First-principles data

a-HfO2 slab with 6.7 surface OH per nm², reaction O-H* + Ru(acac)3 → O-Ru(acac)2* + Hacac (Ru(acac)3 = tris(acetylacetonato)ruthenium), 2.39 nm² supercell, gas pressure 10 Pa by transition-state theory on HSE06-D3(BJ)//r2SCAN+rVV10 (remark: r2SCAN+rVV10 missed its lab check on sticking probabilities; one patch of a glass that a learned potential made) → log10 of the net rate per site in s⁻¹ at 150 °C, ignoring competing reactions -5.2, log10 of the net rate per site in s⁻¹ at 250 °C, ignoring competing reactions -2.0, log10 of the net rate per site in s⁻¹ at 350 °C, ignoring competing reactions -2.1, log10 of the net rate per site in s⁻¹ at 450 °C, ignoring competing reactions -2.4
a-SiO2 slab with 4.1 surface OH per nm², reaction O-H* + Y(MeCp)3 → O-Y(MeCp)2* + MeCpH (Y(MeCp)3 = tris(methylcyclopentadienyl)yttrium), 1.45 nm² supercell, gas pressure 10 Pa by transition-state theory on ωB97M-V//r2SCAN+rVV10 (remark: r2SCAN+rVV10 missed its lab check on sticking probabilities; one patch of a glass that a learned potential made; the slab has a lower form) → log10 of the net rate per site in s⁻¹ at 150 °C, ignoring competing reactions 4.1, log10 of the net rate per site in s⁻¹ at 250 °C, ignoring competing reactions 4.0, log10 of the net rate per site in s⁻¹ at 350 °C, ignoring competing reactions 3.3, log10 of the net rate per site in s⁻¹ at 450 °C, ignoring competing reactions 2.6
bare W(110), reaction [C6H5O3P]H* + MoCl5 → [C6H5O3P]MoCl4* + HCl at a full inhibitor layer of phenylphosphonic acid (bound by PhPO3H2 → PC6H6O3* + ½ H2; 2.0 per nm²), 1.48 nm² cell, gas at 10 Pa by transition-state theory on optB88-vdW//r2SCAN+rVV10 (remark: not checked against measurements; the adsorbed precursor is ionized, so this holds only at about one per cell; with estimated vibrations) → log10 of the net rate per site in s⁻¹ at 250 °C, ignoring competing reactions 4.1, log10 of the net rate per site in s⁻¹ at 400 °C, ignoring competing reactions 4.1, log10 of the net rate per site in s⁻¹ at 550 °C, ignoring competing reactions 4.0
TiN(111), with a full layer of O in the places of the next N, and H on one O in three, reaction Ru(PhEt)(Et-chd) → Ru(PhEt)* + Et-chd (with further changes of bonds; Ru(PhEt)(Et-chd) = (1-ethyl-1,4-cyclohexadiene)(ethylbenzene)ruthenium), 0.93 nm² cell, gas at 10 Pa by transition-state theory on optB88-vdW//r2SCAN+rVV10 (remark: r2SCAN+rVV10 missed its lab check on sticking probabilities; crowded by its periodic images; from a constrained structure, not a true saddle; other bonds change too; with estimated vibrations) → log10 of the net rate per site in s⁻¹ at 150 °C, ignoring competing reactions -5.5, log10 of the net rate per site in s⁻¹ at 250 °C, ignoring competing reactions -2.8, log10 of the net rate per site in s⁻¹ at 350 °C, ignoring competing reactions -2.8, log10 of the net rate per site in s⁻¹ at 450 °C, ignoring competing reactions -2.9